Compound & Symmetry & Case & Method & Result \\
\hline
Ru₃NiGa₂ & P3̄m1, #164 & - & PET-OMat-S (machine-learned potential) & shear modulus (Hill average) 93.51 GPa; Young's modulus (Hill average) 243.7 GPa; elastic constant C11 365.1 GPa; elastic constant C12 140.2 GPa; elastic constant C13 113.3 GPa; elastic constant C33 393.7 GPa \\
Cs₂U₂O₇ & C2/m, #12 & +2.25% biaxial (001) strain at constant perpendicular cell length & DFT-r2SCAN & static dielectric constant 16.5 \\
YNiCu & Pmma, #51 & (100) plane strained biaxially by -1% & DFT-PBEsol & density of states within about 0.2 eV of the Fermi level 0.673 states/eV per atom; energy relative to the unstrained cell 1.221 meV/atom; mean in-plane stress, positive in tension -0.892 GPa \\
RbLiIrF₆ & P312, #149 & - & SevenNet-0 (machine-learned potential) & lowest optical phonon at the zone centre (negative if imaginary) 50.80 cm⁻¹ \\
FeCoPtNi & Pmmm, #47 & (001) plane strained biaxially by +0.5% & DFT-PBEsol & volume 12.0 Å³/atom \\
K₃AgH₄ & Imm2, #44 & - & HLE16 & mean electronic relative permittivity 2.866; long-wavelength refractive index (mean over directions) 1.693 \\
C₁₀H₇Br₂NO₃S & P1̄, #2 & - & HSE06+D3 & theoretical band gap 3.71 eV \\
VRuNiSi₃ & Pmm2, #25 & - & HSE03 & theoretical band gap 0.00 eV \\